We ran LDA on orthorhombic AuPdRhZr (space group Pmmm) and found that its density of states within about 0.2 eV of the Fermi level is 0.163 states/eV per atom and its mean Fermi velocity is 4.097 10⁵ m/s.
We ran r²SCAN on orthorhombic C$_{3}$Si$_{3}$Sn$_{2}$ (space group Cmm2) and found that its density of states within about 0.2 eV of the Fermi level is 0.313 states/eV per atom.
We ran HSE06 on tetragonal AgAuIn$_{4}$ (space group P4/mmm) (with the lattice vectors of NiAuIn$_{4}$) and found that its density of states within about 0.2 eV of the Fermi level is 0.310 states/eV per atom.
When hexagonal Ga$_{2}$LaNi$_{4}$Y (space group P$\bar{6}$m2) is calculated with r²SCAN, the density of states within about 0.2 eV of the Fermi level is 0.597 states/eV per atom.
When Nb2V2GeSi (space group P4mm) is calculated with r2SCAN+SOC, the density of states within about 0.2 eV of the Fermi level is 0.503 states/eV per atom.
We ran OFR2 on trigonal As$_{2}$Pd$_{2}$Y (space group P$\bar{3}$m1) and found that its density of states within about 0.2 eV of the Fermi level is 0.604 states/eV per atom.
We ran WC on cubic platinum diantimonide (space group Fm$\bar{3}$m) and found that its density of states within about 0.2 eV of the Fermi level is 0.342 states/eV per atom and its mean Fermi velocity is 7.233 10⁵ m/s.
When trigonal Mo$_{3}$S$_{3}$Se$_{2}$Te (space group P3m1) is calculated with LDA, the density of states within about 0.2 eV of the Fermi level is 0.420 states/eV per atom.
We ran N12 on trigonal As$_{5}$P$_{3}$ (space group P3m1) (uniaxial strain ∥ [11$\bar{2}$0]: +2%) and found that its density of states within about 0.2 eV of the Fermi level is 0.132 states/eV per atom.
We ran HSE06 on tetragonal NiRu$_{2}$Y$_{3}$ (space group P4/mmm) and found that its density of states within about 0.2 eV of the Fermi level is 0.275 states/eV per atom.
We ran HISS on orthorhombic Ag$_{2}$AuBaMg (space group Imm2) and found that its density of states within about 0.2 eV of the Fermi level is 0.367 states/eV per atom.
We ran r2SCAN+SOC on hexagonal CSbSc$_{2}$ (space group P6$_{3}$/mmc) (with the lattice vectors of Ti$_{2}$CSb) and found that its density of states within about 0.2 eV of the Fermi level is 0.238 states/eV per atom.
We ran r²SCAN on tetragonal AuCo$_{2}$Si$_{2}$ (space group P4/mbm) and found that its density of states within about 0.2 eV of the Fermi level is 0.313 states/eV per atom.
We ran LDA on tetragonal BaN$_{2}$S$_{4}$SrTa$_{2}$ (space group I4mm) and found that its density of states within about 0.2 eV of the Fermi level is 0.201 states/eV per atom.
When tetragonal CoFe$_{2}$Ge (space group P4/mmm) (under biaxial strain of +1% in the (100) plane) is calculated with r2SCAN+rVV10, the density of states within about 0.2 eV of the Fermi level is 0.656 states/eV per atom, the mean Fermi velocity is 4.148 10⁵ m/s, the spin polarisation near the Fermi level is -46.57 %, the largest spin moment on one atom is 2.895 μB, the energy relative to the unstrained cell is 1.216 meV/atom and the mean in-plane stress, positive in tension is 1.540 GPa.
When hexagonal CuZn (space group P$\bar{6}$m2) is calculated with r²SCAN, the density of states within about 0.2 eV of the Fermi level is 0.290 states/eV per atom, the mean Fermi velocity is 10.64 10⁵ m/s, the Drude plasma energy (mean over directions) is 8.942 eV, the Drude plasma energy (in the basal plane) is 8.693 eV, the Drude plasma energy (along c) is 9.420 eV and the resistivity times mean free path, ρλ (mean over directions) is 7.417 10⁻¹⁶ Ω m².
We ran LDA on tetragonal Cu$_{2}$Pd (space group I4/mmm) and found that its density of states within about 0.2 eV of the Fermi level is 0.264 states/eV per atom and its mean Fermi velocity is 8.941 10⁵ m/s.
We ran BLYP on CoMn3Ni4 (space group P4/mmm) (+2.4% uniaxial strain along [110]) (remark: not the ground state) and found that its density of states within about 0.2 eV of the Fermi level is 1.333 states/eV per atom, its spin polarisation near the Fermi level is 12.39 % and its largest spin moment on one atom is 1.705 μB.
We ran MS2 on cubic tungsten dioxide (space group Fm$\bar{3}$m) (at 15 GPa) and found that its density of states within about 0.2 eV of the Fermi level is 1.402 states/eV per atom and its mean Fermi velocity is 2.100 10⁵ m/s.
We ran PBEsol on tetragonal AlLa$_{3}$Zn$_{2}$ (space group P4/mmm) and found that its density of states within about 0.2 eV of the Fermi level is 0.996 states/eV per atom, its shear modulus (Hill average) is 26.12 GPa, its Young's modulus (Hill average) is 67.15 GPa, its elastic constant C11 is 70.95 GPa, its elastic constant C12 is 40.06 GPa and its elastic constant C13 is 44.23 GPa.
When orthorhombic CaCd$_{2}$PdPt (space group Cmcm) (with the lattice vectors of CaMg$_{2}$PdPt) is calculated with MVS, the density of states within about 0.2 eV of the Fermi level is 0.337 states/eV per atom.
When CrAu2Pd (space group P4/mmm) is calculated with r²SCAN, the density of states within about 0.2 eV of the Fermi level is 0.572 states/eV per atom, the mean Fermi velocity is 4.088 10⁵ m/s, the spin polarisation near the Fermi level is 76.70 % and the largest spin moment on one atom is 3.894 μB.
When orthorhombic cobalt monosilicide (space group Pnma) is calculated with rVV10, the density of states within about 0.2 eV of the Fermi level is 0.532 states/eV per atom.
When D022 Ga$_{3}$Nb (uniaxial strain ∥ [001]: -0.8%) is calculated with PBEsol, the density of states within about 0.2 eV of the Fermi level is 0.156 states/eV per atom, the mean Fermi velocity is 3.495 10⁵ m/s, the Drude plasma energy (in the basal plane) is 2.306 eV, the resistivity times mean free path, ρλ (mean over directions) is 43.58 10⁻¹⁶ Ω m², the resistivity times mean free path, ρλ (in the basal plane) is 47.83 10⁻¹⁶ Ω m² and the resistivity times mean free path, ρλ (along c) is 36.99 10⁻¹⁶ Ω m².